Computed values

r²SCAN, under hydrostatic pressure gives LaTaO4 [P21/c] a bulk modulus under hydrostatic pressure of 135 GPa.
r²SCAN, under hydrostatic pressure gives Co2Fe9VSi4 [No. 65] a bulk modulus under hydrostatic pressure of 180 GPa.